Compound & Space group & Case & Functional & Result & measured \\
\hline
Ba3Hf2SnO9 & P4/mmm, No. 123 & - & MACE-MPA-0+D3(BJ) (machine-learned potential) & cell volume per atom 14.5 A^3/atom & - \\
ferroelectric LiTaO3 & R3c & started as R3c & PBE0@PBE & calculated min. direct gap 6.280 eV & smallest direct gap = 4.9 eV (298 K) \\
PbWO5 & I4mm & - & WC & calculated bandgap 0.54 eV & - \\
SnHgSeTe & Pmm2, No. 25 & uniaxially strained by +4.5% along [010], zero transverse strain & LDA (VWN) & calculated bandgap 0.00 eV & - \\